Calculated properties

Crystal  Symmetry  Theory  Result
YCo$_6$As$_4$  P$\bar{6}$m2, #187  r2SCAN  As 4p-band center vs. E$_F$ (occupied states) -4.96 eV
La$_8$Sb$_4$AsTe$_3$  R$\bar{3}$m, #166  r²SCAN+rVV10  Te 5s-band center vs. E$_F$ (occupied states) -12.03 eV; number of electrons in occupied 5p states per Te atom 4.4; Te 5p-band center vs. E$_F$ (occupied states) -3.81 eV
Pu3CSb  Pm-3m  r2SCAN  Sb 5s-band center vs. E$_F$ (occupied states) -9.82 eV; number of electrons in occupied 5p states per Sb atom 3.3; Sb 5p-band center vs. E$_F$ (occupied states) -3.12 eV
V$_2$AlSb$_3$  P$\bar{4}$m2, #115  r2SCAN  Sb 5p-band center vs. E$_F$ (occupied states) -3.78 eV